DFT results

* dissociation of Ru(acac)3* into Ru(acac)2* and acac* on Ru(0001) with 5.0 preadsorbed H atoms per nm², 1.59 nm² cell, acac: acetylacetonate: RPBE//rev-vdW-DF2 (remark: the search may have missed a lower arrangement of the layer; DFT didn't follow the whole path; the clean surface's value is doubtful) difference in gas-referenced transition-state energy between the covered and clean surfaces (covered − clean) 0.27 eV
* surface reaction SiHI(a) → SiI(a) + H(a) on the Si termination of hexagonal MoSi<sub>2</sub>(10-11): harmonic transition-state theory on r²SCAN+rVV10//rev-vdW-DF2 (remark: the same calculation in rev-vdW-DF2 missed its lab check on barriers; no saddle was found on the path) log10 of the reverse rate coefficient in s⁻¹ per surface site at 300 °C, for unit coverages of the reacting species 7.7
* antipolar orthorhombic (Pbca) ZrO2 with Mg on 3.12% of the cation sites and compensating vacancies on 1.56% of the O sites, clamped to the polar phase's (111) plane at -1% biaxial strain, in its own lowest orientation, one quasi-random Zr31MgO63 cell: r²SCAN+rVV10 (remark: not checked against measurements) ΔE vs. polar Pca21 film -13.9 meV per formula unit
* O⁻ + AlF<sub>2</sub>⁺ ion-pair channel of gas-phase AlOF<sub>2</sub> under electron impact: B2GP-PLYP-D3(BJ)//ωB97X-D3(BJ) (remark: not checked against measurements) 0 K thermochemical threshold energy 11.78 eV
* amorphous multicomponent oxide with In, Ga and Zn cations in a mole ratio of 3:2:1, In atom (neighbours O at 2.13, 2.15, 2.16, 2.17, 2.18 and 2.42 Å; nearest metal Ga at 2.86 Å; 5.12 Å from the defect) at an O vacancy holding one H (charge 0; as H on metal; the missing O was bonded to 1 Ga and 3 Zn; nearest metals Zn at 1.7 Å, Ga at 1.8 Å, Zn at 2.0 Å, In at 3.2 Å and Ga at 3.5 Å): LAK on r²SCAN geometries (remark: a learned potential made the glass; this form is never the stable one in HSE06) s contribution to the local spin moment in the PAW sphere 0.002 electrons, p contribution to the atom's net spin in its projector augmented-wave (PAW) sphere 0.003 electrons, on-site d spin population (PAW sphere) 0.002 electrons
* amorphous InGaZnO4 of low density (4.75 g/cm³), O atom (neighbours Zn at 2.05 Å (which has 4 O), In at 2.17 Å (5 O), In at 2.19 Å (3 O), In at 2.30 Å (6 O); 2.94 Å from the defect) at an O vacancy (charge 0; the missing O was bonded to 2 In and 1 Zn; nearest metals In at 1.8 Å, Zn at 2.2 Å, In at 2.5 Å, Ga at 3.3 Å and In at 3.6 Å), 1 eV broadening, energy scale calibrated to ZnO's measured peak: r²SCAN with a full core hole (remark: not checked against measurements; a learned potential made the glass; includes a lasting rearrangement of the glass) O K-edge XANES peak height (absolute cross section, peak 1 of 4) 1.20 Mb, maximum cross-section σ<sub>max</sub> of O K-edge absorption peak 2 of 4 0.59 Mb, σ<sub>abs</sub> at the 3rd of 4 O K-edge peaks 0.71 Mb, photoabsorption cross-section σ at O K-edge peak 4 of 4 0.50 Mb
* NbRh<sub>3</sub> (No. 194), relaxed using the r2SCAN functional: LAK + Boltzmann transport with a constant mean free path (remark: the same calculation in r2SCAN missed its lab check; may not be converged) apparent carrier concentration from the magnitude of the mean Hall coefficient at 295 K 3.43 ×10²² cm⁻³, μ<sub>H</sub>/λ at 295 K (mean free path λ in nm) 1.99 cm² V⁻¹ s⁻¹
* Al(N(CH<sub>3</sub>)<sub>2</sub>)(C<sub>2</sub>H<sub>5</sub>) on the Al/Sc-terminated Al<sub>3</sub>Sc(111) surface: optB88-vdW//rev-vdW-DF2 (remark: the same calculation in rev-vdW-DF2 missed its lab check) formation energy relative to Al(s), CH<sub>4</sub>(g), NH<sub>3</sub>(g) and H<sub>2</sub>(g) 1.26 eV
* titanium at the Σ27 (115)[1-10] symmetric tilt boundary in face-centered cubic copper, solute at the most compressed Cu site of the GB, 1 atom per 1.00 nm²: r2SCAN (remark: this method missed its lab check) impurity segregation energy with respect to the substitutional position in bulk Cu (negative = attractive) 0.29 eV
* layered hexagonal phase of GaN with a lutetium cation fraction of 8.33%, constrained to stay flat, +1% biaxial strain relative to the wurtzite phase's (0001) plane, one Ga<sub>44</sub>Lu<sub>4</sub>N<sub>48</sub> SQS cell: r2SCAN (remark: not checked against measurements) total energy relative to the wurtzite-structure film 462.6 meV per formula unit
* diamond cubic Si (No. 227), aluminum–vacancy pair (Al<sub>Si</sub>–V<sub>Si</sub>), charge -1, spin 1, about D3d symmetry, nucleus: Si with 3 Si at 2.35 to 2.41 Å and 1 Al at 2.76 Å, with the most spin, mean of 6 alike: r²SCAN on HSE06 geometries (remark: the ground state is unsure) Voronoi spin population of the atom 0.175 electrons
* gas-phase reaction SeMe(NCO) → SeMe + NCO: a collision-limit estimate on ωB97M(2)//PBE0-D3(BJ) (remark: not checked against measurements) log₁₀ of the upper-bound high-pressure-limit rate coefficient in s⁻¹ at 200 °C -11.2, log₁₀ of the upper-bound high-pressure-limit rate coefficient in s⁻¹ at 300 °C -6.1, log₁₀ of the upper-bound high-pressure-limit rate coefficient in s⁻¹ at 400 °C -2.6